Computed values

An O atom (bonded to 3 In; 2.95 Å from the defect) at an O vacancy with one H 2.8 Å away (charge -1; as H on metal; the missing O was bonded to 4 In; the metals nearest to the vacant site are In at 1.7 Å, In at 2.0 Å, In at 2.2 Å, In at 2.4 Å and Ga at 3.4 Å) in amorphous oxide with a metal composition of In:Ga:Zn = 3:2:1 was studied in r2SCAN (remark: not checked against measurements; a learned potential made the glass; it may ionize in a larger cell; metals trap two of the electrons, and in HSE06 such forms are almost never as stable as charge +1; without the cell's charged background, about 0.2 eV higher per unit of positive charge; with the core hole its sign may differ), where its O 1s binding energy shift in the initial-state approximation, relative to the O mean in the pristine film equals -0.54 eV and its O 1s binding energy shift in the initial-state approximation, relative to the same atom without the defect equals -0.18 eV.

Within DD-RSH-CAM, an interstitial Cr atom in wurtzite beryllium oxide (remark: a lower state may be missing; less sure for a partly filled d or f shell; the host's gap may be too wide; the guest may have taken a host atom's site; this method missed its lab check) is found to have a transition level ε(-1/+1) measured from the VBM of 8.06 eV, a transition level ε(-1/+1) measured down from the CBM of 3.60 eV, a transition level ε(-3/-1) measured from the VBM of 10.15 eV and a transition level ε(-3/-1) measured down from the CBM of 1.51 eV.

The etch step (*O)SiF3 + HF(g) + NH3(g) → *OH + NH3(g) + SiF4(g) (HF breaking the last Si-O back bond, with NH3 as the proton's relay; once the site has reacted with 2 HF) on a-SiO₂ with 4.1 OH/nm² (site with one Si atom initially bonded to three F (1.57, 1.57, 1.57 Å) and one O (1.59 Å), 1.45 nm² surface cell) was studied in HSE06-D3(BJ)//r²SCAN+rVV10 (remark: r2SCAN+rVV10 missed its lab check on barriers; a higher saddle may lie on the way; a lower path may exist; one patch of a glass that a learned potential made; one site of one small amorphous model; the saddle covers only a later part of the step; the saddle may be that of another motion; the surface is metastable, as it has a lower form), where its activation energy from the initial state equals 1.01 eV and its overall energy barrier, desorption included (largest energy rise from any state to any later state) equals 1.78 eV.

Within rev-vdW-DF2, the Rh(111)/double-layer graphene coincidence interface containing Mg (a single solute atom per 0.81 nm², 13:16 in-plane cell ratio, misoriented by 13.9°, graphene strained -1.6%/-1.6%) (remark: the same calculation in r2SCAN missed its lab check; an idealized interface, with no sites tried inside the graphene) is found to have a Rice-Wang strengthening potency per solute atom for solute remaining on graphene after fracture (negative for an embrittler) of 2.62 eV.

WSe₂ (2H, freestanding monolayer, 2% biaxial tension) with F in place of one Se atom was studied in dielectric-dependent range-separated hybrid r²SCAN (remark: a charge is only barely stable), where its q_max (stable charge states) equals 1 e and its lowest stable charge state equals -1 e.

Within r2SCAN, W-site Rh in tungsten mononitride (WN) (space group Pm3̄m) is found to have a partial charge on rhodium from Bader analysis of 0.50 e, a μ(Rh) of 0 μB, a V_rel of -0.9 Å^3 and a shortest rhodium-nitrogen distance of 2.04 Å.

a short-circuited TiN(111)/ZrO₂(001)/TiN(111) capacitor with a polar Pca2_1 film and N-terminated electrodes (8-cation-layer film, NaCl-type TiN coherently strained to it, single domain, atomically abrupt interfaces, cubic fluorite as the polarization reference) was studied in PBEsol on r²SCAN+rVV10 geometries (remark: the same calculation in r2SCAN+rVV10 missed its lab check; an electrode reconstructed; includes any change in the interface's bonding), where its change in the interfacial barrier EC − EF on ferroelectric switching (P away from minus toward the electrode) equals -1.52 eV.

Within HSE06, the V_O + 2H defect close to the interface of Al₂O₃ on In₀.₅Ga₀.₅As(001) with cation termination (0.1 Å from interface 1 into the In₀.₅Ga₀.₅As, whose upper (001) face is cation-terminated and abuts Al₂O₃) (remark: one site in one model; the passivant doesn't stay bonded at the defect) is found to have a net magnetic moment (spin only) in charge state +4 of 0.00 μB.